DD-PBE0 on HSE06 geometries predicts that Fe at the Ga position complexed with As at the N position in GaN (spin-5/2 center with charge +2, near-Cs symmetry) (remark: a state with opposed spins is lower; not HSE06's ground state) has a total net spin on arsenic atoms of 0.18 electrons, a total net spin on iron atoms of 3.55 electrons, a total net spin on gallium atoms of 0.17 electrons and a total net spin on nitrogen atoms of 1.10 electrons.

HSE06 predicts that Si on Ga's site next to interstitial H in zinc-blende GaAs (F-43m) (charge +1, spin 1/2, about C3v symmetry) (remark: this charge is never the stable one) has a total net spin on arsenic atoms of 0.64 electrons, a total net spin on gallium atoms of 0.09 electrons, a total net spin on hydrogen atoms of 0.14 electrons and a total net spin on silicon atoms of 0.13 electrons.